Computed values

## NaMn2H2Si3BO11 (space group No. 2)
r²SCAN+U results
average QTAIM atomic volume of Na: 8.4 Å^3
average QTAIM atomic volume of Mn: 10.3 Å^3
average QTAIM atomic volume of H: 1.8 Å^3
average QTAIM atomic volume of Si: 2.8 Å^3
average QTAIM atomic volume of B: 1.2 Å^3
average QTAIM atomic volume of O: 15.4 Å^3

## Ag2AlTeSe4 (space group P1)
r²SCAN+rVV10 results
average QTAIM atomic volume of Ag: 21.4 Å^3
average QTAIM atomic volume of Al: 6.3 Å^3
average QTAIM atomic volume of Te: 28.8 Å^3
average QTAIM atomic volume of Se: 31.9 Å^3

## BaPd2GeAs (space group No. 139)
r²SCAN results
average QTAIM atomic volume of Ba: 24.3 Å^3
average QTAIM atomic volume of Pd: 20.6 Å^3
average QTAIM atomic volume of Ge: 18.8 Å^3
average QTAIM atomic volume of As: 21.1 Å^3

## Sc2Ni9In (space group R-3m)
r²SCAN results
average QTAIM atomic volume of Sc: 10.4 Å^3
average QTAIM atomic volume of Ni: 13.0 Å^3
average QTAIM atomic volume of In: 17.0 Å^3

## Ca2ZnFeSi4O12 (space group No. 5)
r²SCAN+U results
average QTAIM atomic volume of Ca: 11.7 Å^3
average QTAIM atomic volume of Zn: 8.6 Å^3
average QTAIM atomic volume of Fe: 9.2 Å^3
average QTAIM atomic volume of Si: 2.8 Å^3
average QTAIM atomic volume of O: 14.3 Å^3

## Cs2TlIn3I6 (space group No. 12)
r²SCAN+rVV10 results
average QTAIM atomic volume of Cs: 38.9 Å^3
average QTAIM atomic volume of Tl: 34.9 Å^3
average QTAIM atomic volume of In: 33.4 Å^3
average QTAIM atomic volume of I: 52.8 Å^3

## Fr2ZrTe3O12 (space group R-3m)
r²SCAN results
average QTAIM atomic volume of Fr: 37.6 Å^3
average QTAIM atomic volume of Zr: 10.0 Å^3
average QTAIM atomic volume of Te: 8.4 Å^3
average QTAIM atomic volume of O: 14.2 Å^3

## AlTa3Te6 (space group No. 62)
r²SCAN+rVV10 results
average QTAIM atomic volume of Al: 10.0 Å^3
average QTAIM atomic volume of Ta: 16.2 Å^3
average QTAIM atomic volume of Te: 34.5 Å^3

## ZnIn14Sn (space group No. 123)
r²SCAN results
average QTAIM atomic volume of Zn: 20.9 Å^3
average QTAIM atomic volume of In: 25.9 Å^3
average QTAIM atomic volume of Sn: 28.0 Å^3

## CaNi2SiP (space group No. 129)
r²SCAN results
average QTAIM atomic volume of Ca: 11.9 Å^3
average QTAIM atomic volume of Ni: 13.5 Å^3
average QTAIM atomic volume of Si: 14.6 Å^3
average QTAIM atomic volume of P: 18.2 Å^3

## K3Cr2Cl9 (space group No. 176)
r²SCAN+U+rVV10 results
average QTAIM atomic volume of K: 21.6 Å^3
average QTAIM atomic volume of Cr: 9.0 Å^3
average QTAIM atomic volume of Cl: 29.3 Å^3

## BaSr2O3 (space group No. 71)
r²SCAN results
average QTAIM atomic volume of Ba: 23.9 Å^3
average QTAIM atomic volume of Sr: 17.4 Å^3
average QTAIM atomic volume of O: 17.5 Å^3

## NbVB4 (space group P6/mmm)
r²SCAN results
average QTAIM atomic volume of Nb: 11.2 Å^3
average QTAIM atomic volume of V: 8.1 Å^3
average QTAIM atomic volume of B: 7.9 Å^3

## scheelite-type NaIO4 (space group I41/a)
r²SCAN results
average QTAIM atomic volume of Na: 8.7 Å^3
average QTAIM atomic volume of I: 11.1 Å^3
average QTAIM atomic volume of O: 16.0 Å^3

## C16H11N3 (space group P-1)
r²SCAN+rVV10 results
average QTAIM atomic volume of C: 10.3 Å^3
average QTAIM atomic volume of H: 6.6 Å^3
average QTAIM atomic volume of N: 14.3 Å^3

## CaPt3AuB (space group No. 191)
r²SCAN results
average QTAIM atomic volume of Ca: 13.4 Å^3
average QTAIM atomic volume of Pt: 19.8 Å^3
average QTAIM atomic volume of Au: 21.0 Å^3
average QTAIM atomic volume of B: 6.0 Å^3

## Rb3LiSi4 (space group No. 62)
r²SCAN results
average QTAIM atomic volume of Rb: 31.5 Å^3
average QTAIM atomic volume of Li: 4.1 Å^3
average QTAIM atomic volume of Si: 37.6 Å^3

## Sr2AcRuO6 (space group P21/c)
r²SCAN results
average QTAIM atomic volume of Sr: 17.0 Å^3
average QTAIM atomic volume of Ac: 21.0 Å^3
average QTAIM atomic volume of Ru: 9.9 Å^3
average QTAIM atomic volume of O: 14.5 Å^3

## ScIn3F6 (space group No. 69)
r²SCAN results
average QTAIM atomic volume of Sc: 8.1 Å^3
average QTAIM atomic volume of In: 29.0 Å^3
average QTAIM atomic volume of F: 15.8 Å^3

## NiSeO4 (space group No. 15)
r²SCAN+U results
average QTAIM atomic volume of Ni: 11.6 Å^3
average QTAIM atomic volume of Se: 7.8 Å^3
average QTAIM atomic volume of O: 15.8 Å^3

## In7Bi (space group No. 225)
r²SCAN results
average QTAIM atomic volume of In: 26.7 Å^3
average QTAIM atomic volume of Bi: 31.8 Å^3

## ScPd2Zn (space group No. 225)
r²SCAN results
average QTAIM atomic volume of Sc: 9.9 Å^3
average QTAIM atomic volume of Pd: 19.9 Å^3
average QTAIM atomic volume of Zn: 13.3 Å^3

## Sr3Ag3In8 (space group No. 71)
r²SCAN results
average QTAIM atomic volume of Sr: 20.4 Å^3
average QTAIM atomic volume of Ag: 23.7 Å^3
average QTAIM atomic volume of In: 28.7 Å^3

## Rb2CeY2S6 (space group No. 12)
r²SCAN+rVV10 results
average QTAIM atomic volume of Rb: 28.5 Å^3
average QTAIM atomic volume of Ce: 18.4 Å^3
average QTAIM atomic volume of Y: 14.5 Å^3
average QTAIM atomic volume of S: 34.3 Å^3

## Ca3Rh4Ge13 (space group No. 223)
r²SCAN results
average QTAIM atomic volume of Ca: 13.0 Å^3
average QTAIM atomic volume of Rh: 19.2 Å^3
average QTAIM atomic volume of Ge: 19.3 Å^3

## Tl6VBr8 (space group No. 225)
r²SCAN+U+rVV10 results
average QTAIM atomic volume of Tl: 32.9 Å^3
average QTAIM atomic volume of V: 12.9 Å^3
average QTAIM atomic volume of Br: 37.1 Å^3

## CoRh3 (space group No. 44)
r²SCAN results
average QTAIM atomic volume of Co: 10.4 Å^3
average QTAIM atomic volume of Rh: 14.2 Å^3

## Rb2PoS3 (space group No. 14)
r²SCAN+rVV10 results
average QTAIM atomic volume of Rb: 29.1 Å^3
average QTAIM atomic volume of Po: 30.6 Å^3
average QTAIM atomic volume of S: 38.6 Å^3

## CrTaO4 (space group No. 13)
r²SCAN+U results
average QTAIM atomic volume of Cr: 7.7 Å^3
average QTAIM atomic volume of Ta: 9.0 Å^3
average QTAIM atomic volume of O: 11.8 Å^3

## BiGe2Te4 (space group No. 63)
r²SCAN+rVV10 results
average QTAIM atomic volume of Bi: 27.8 Å^3
average QTAIM atomic volume of Ge: 19.0 Å^3
average QTAIM atomic volume of Te: 34.2 Å^3

## Zr4Cu3 (space group No. 139)
r²SCAN results
average QTAIM atomic volume of Zr: 18.1 Å^3
average QTAIM atomic volume of Cu: 17.5 Å^3

## La2Mg4RuAg (space group No. 38)
r²SCAN results
average QTAIM atomic volume of La: 27.5 Å^3
average QTAIM atomic volume of Mg: 13.3 Å^3
average QTAIM atomic volume of Ru: 46.0 Å^3
average QTAIM atomic volume of Ag: 41.1 Å^3